DFT results

Calculations on an O atom (of a hydroxyl; neighbours Ga at 1.90 Å (which has 4 O), Ga at 2.15 Å (5 O); H at 0.970 Å; 0.97 Å from the defect) at interstitial H (charge +1; as a hydroxyl; nearest metals Ga at 2.4 Å, Ga at 2.6 Å, Ga at 2.6 Å, Ga at 3.1 Å and Ga at 3.4 Å) in a-Ga2O3 with HSE06 on r²SCAN geometries (remark: such values missed their lab check; a learned potential made the glass; includes a lasting rearrangement of the glass; the sign means little, as η is near 1) yield a ¹⁷O quadrupole coupling constant (C_Q) of -6.15 MHz and a η (EFG) of 0.93.